Crystal & Symmetry & Theory & Result \\
\hline
CsNbB$_2$O$_6$ & Pmn2$_1$, No. 31 & r2SCAN meta-GGA & electron mass parallel to the b-axis 0.74 m_0; m$_e$* along c 1.2 m_0; m$_e$* along a 1.8 m_0 \\
Cs$_3$Nb$_5$O$_{14}$ & P31m, No. 157 & r2SCAN meta-GGA & effective mass of conduction electrons within the a–b plane 1.1 m_0; m$_e$* along c 35 m_0 \\
Tl$_3$BiPu$_2$S$_6$ & C2/m, No. 12 & r2SCAN+rVV10 & m$_e$* (3° from [100]) 4.1 m_0; electron effective mass along a direction 3° from the reciprocal axis c* 22 m_0; electron mass parallel to the b-axis 27 m_0 \\
USnCl$_6$ & P$\bar{3}$1c, No. 163 & r2SCAN+U & effective mass of conduction electrons within the a–b plane 13 m_0; m$_e$* along c 8.0 m_0 \\
BiNaK₂F₆ & P2₁/c, #14 & r2SCAN meta-GGA & effective electron mass at 11° to the [10$\bar{1}$] direction 1.4 m_0; electron mass parallel to the b-axis 1.7 m_0; effective electron mass at 24° to the [101] direction 1.8 m_0 \\
C$_3$H$_5$KO$_4$ & P2$_1$/c, No. 14 & r2SCAN+rVV10 & electron mass parallel to the b-axis 3.8 m_0; m$_e$* (25° from [100]) 4.0 m_0; effective electron mass at 15° to the [101] direction 10 m_0 \\
CsKTe5 & Cm & r2SCAN+rVV10 & effective electron mass at 25° to the [101] direction 0.084 m_0; effective electron mass at 16° to the [10$\bar{1}$] direction 2.4 m_0; electron mass parallel to the b-axis 3.1 m_0 \\
LiCdTeI & R3m & r2SCAN+rVV10 & effective mass of conduction electrons within the a–b plane 0.14 m_0; m$_e$* along c 0.34 m_0 \\
KGeBr$_3$ & P2$_1$/m, No. 11 & r2SCAN+rVV10 & m$_e$* (2° from [100]) 0.21 m_0; electron mass parallel to the b-axis 1.3 m_0; electron effective mass along a direction 2° from the reciprocal axis c* 4.1 m_0 \\
K$_4$I$_3$Cl & Cmmm, No. 65 & r2SCAN+rVV10 & m$_e$* along a 0.37 m_0; electron mass parallel to the b-axis 0.38 m_0; m$_e$* along c 0.39 m_0 \\
Cs$_2$Fe(CO$_3$)$_2$ & C2/m, No. 12 & r2SCAN+U & electron mass parallel to the b-axis 2.5 m_0 \\
LiBiW$_2$O$_8$ & P2/c, No. 13 & r2SCAN meta-GGA & m$_n$* at 8° to the bc-plane normal 1.4 m_0; electron mass parallel to the b-axis 1.7 m_0; m$_e$* at 8° from c 3.0 m_0 \\
C$_{16}$H$_9$ClO$_4$ & P$\bar{1}$, No. 2 & r2SCAN+rVV10 & electron effective mass at 31° from the normal to the ac plane 5.0 m_0; effective electron mass at 6° to the [01$\bar{1}$] direction 8.7 m_0; m$_n$* at 8° to the bc-plane normal 21 m_0 \\
K$_2$AgPS$_4$ & P$\bar{1}$, No. 2 & r2SCAN+rVV10 & m$_e$* at 4° from b 0.49 m_0; effective electron mass at 23° to the [111] direction 2.9 m_0; effective electron mass at 16° to the [10$\bar{1}$] direction 4.6 m_0 \\
Pb$_2$PtO$_4$ & Pbam, No. 55 & r2SCAN meta-GGA & m$_e$* along c 0.22 m_0; m$_e$* along a 0.49 m_0; electron mass parallel to the b-axis 0.51 m_0 \\
KCuCl$_4$ & P2$_1$/c, No. 14 & r2SCAN+rVV10 & m$_n$* at 5° to the bc-plane normal 3.5 m_0; electron mass parallel to the b-axis 12 m_0; m$_e$* at 5° from c 16 m_0 \\